Crystal; Symmetry; System; Functional; Volume [Å³ per atom]
Cu2ScAlO4; P-6m2; -; GGA-PBEsol; 11
Al2GaPAs2; No. 71; at p = 2 GPa; r²SCAN; 17